First-principles data

Crystal & System & Method & Remark & Ionization potential [eV] \\
\hline
HfZrSiGeTe8 & sheet, +2% uniaxial strain along a shortest lattice vector, other dimensions held & r²SCAN & doubtful & 5.09 \\
MoSe2 & sheet, +1.5% biaxial strain in its plane & HSE & - & 5.81 \\
WSSe & sheet, -1% biaxial strain in its plane & GGA-PBE & doubtful & 5.76 \\
ordered W0.5Mo0.5O2 & sheet & HSE & - & 7.26 \\
WS2 & sheet & HSEsol & - & 6.18 \\
BiSbS3 & sheet, -1.6% biaxial strain in its plane & LDA & doubtful & 6.14 \\
gallium(III) nitride & sheet & PW91 & - & 5.38 \\
cobalt(II) chloride & sheet, +2% uniaxial strain in its plane, at right angles to a shortest lattice vector, other dimensions held & PBE+U & - & 7.46 \\
arsenic(III) sulfide & sheet & rSCAN & - & 6.06 \\
gallium(II) sulfide & sheet, on the lattice of GaSe & GGA-PBEsol & - & 6.01 \\
In2GaSe3 & sheet, -1% uniaxial strain along a shortest lattice vector & WC & - & 5.67 \\
ScInSe3 & sheet & GGA-PBE & doubtful & 4.83 \\
Mo2SSe3 & sheet & GGA-PBE & doubtful & 5.30 \\
Ga4Te2SeS & sheet & SCAN & doubtful & 5.63 \\
ordered W0.25Mo0.75O3 & sheet, +2% uniaxial strain in its plane, at right angles to a shortest lattice vector & GGA-PBEsol & doubtful & 8.05 \\
molybdenum disulphide & sheet, +1.6% uniaxial strain in its plane, at right angles to a shortest lattice vector, other dimensions held & GGA-PBE & - & 5.90 \\
In2GaTe3 & sheet & rSCAN & - & 5.65 \\
Hf2TiSnS8 & sheet, +1.6% biaxial strain in its plane & HSE & - & 6.99 \\
HfPtS2Se2 & sheet, +3.2% biaxial strain in its plane & LDA & doubtful & 6.19 \\
GeSb2S4 & sheet & PBE0@PBE & doubtful & 5.64 \\
SnSSe & sheet & r²SCAN+rVV10 & - & 6.43 \\
ordered As2Se1.5S1.5 & sheet, +1% uniaxial strain along a shortest lattice vector & GGA-PBEsol & doubtful & 5.39 \\
GeS & sheet, +1% biaxial strain in its plane & PBEsol+D3(BJ) & doubtful: it relaxed to a cell whose proportions differ from the given one's by over 8% & 4.84 \\
Hf3Se5S & sheet, +0.8% biaxial strain in its plane & HSE06@PBE & - & 6.21 \\